According to r²SCAN+rVV10, fcc Al (100) covered by orthorhombic AuSn4 (010) has a work of separation of 1.50 J/m², a shortest distance across of 2.62 Å and a contact potential of -0.147 eV. According to r²SCAN+rVV10 with HSE06 band edges, a bilayer with ZrSe2 on top of MoTeS has an electron barrier from the lower sheet into the upper of -0.168 eV. According to r²SCAN+rVV10, NaCl-type ThGe (100) covered by hexagonal Ru (10-10) has a work of separation of 3.96 J/m², a shortest distance across of 2.37 Å and a contact potential of 1.07 eV. According to r²SCAN, Ti2GeC MAX phase has a volume of 13 Å³/atom. At the r²SCAN+rVV10 with HSE06 band edges level, a fcc Al (111) contact on tetragonal TlInTe2 (100) (remark: this method failed a lab check: a barrier's change between two metals on one substrate) shows an electron barrier of -0.0100 eV and a hole barrier of 0.923 eV. At the HSE06 with spin–orbit coupling level, an InGaAs (In content 12.5%)/Al0.25Ga0.75As0.875Sb0.125 heterostructure, (001) orientation, at the in-plane lattice constant of GaAs shows an electron barrier from the first layer into the second of 0.363 eV, a hole barrier from the first layer into the second of -0.0280 eV, a calculated first layer's gap of 1.09 eV and a calculated second layer's gap of 1.42 eV. At the r²SCAN level, Sn3Ge (P-4m2) shows a volume of 32 Å³/atom. At the r²SCAN+rVV10 with HSE06 band edges level, a bilayer with PbO on top of MoSeTe (remark: this method failed a lab check: barrier for holes) shows a hole barrier from the lower sheet into the upper of 0.421 eV. At the r²SCAN+rVV10 level, cubic Dy2O3 (110) covered by hexagonal Hf (0001) (remark: this method failed a lab check: work of separation) shows a work of separation of 1.82 J/m². At the HSE06 with spin–orbit coupling level, an InAlN (In content 18.75%)/AlGaN (Al content 56.25%) heterostructure, (0001) orientation, at the in-plane lattice constant of GaN shows an electron barrier from the first layer into the second of 0.374 eV and a calculated second layer's gap of 4.22 eV. According to r²SCAN, Zr4MnCu (P4/mcc) has a density of 6.87 g/cm³, an energy above competing phases of 53 meV/atom, a cohesive energy of 5.03 eV/atom and a states at Fermi level of 1.18 per eV per atom. At the r²SCAN+rVV10 with HSE06 band edges level, the monoclinic PrCuS2 (001)/GaSe (0001) (P63/mmc) interface (remark: 4f levels left out) shows a valence offset (film less substrate) of -0.140 eV and a conduction offset (film less substrate) of 0.123 eV. At the r²SCAN level, the Cu–InGaAs2 (110) interface shows an interface energy of 1.08 J/m². According to r²SCAN+rVV10 with HSE06 band edges, the rock-salt MgO (100)/cubic BaZrO3 (100) interface has a valence offset (film less substrate) of 0.255 eV and a conduction offset (film less substrate) of 2.27 eV. According to r²SCAN+rVV10 with HSE06 band edges, the 6H SiC (0001)B/cubic ZnGa2O4 (111) interface has a valence offset (film less substrate) of 4.43 eV and a conduction offset (film less substrate) of 2.93 eV. At the r²SCAN+rVV10 level, orthorhombic CuTe (001) covered by cubic CoSi2 (111) shows a work of separation of 0.500 J/m², a shortest distance across of 2.65 Å and a contact potential of 0.483 eV.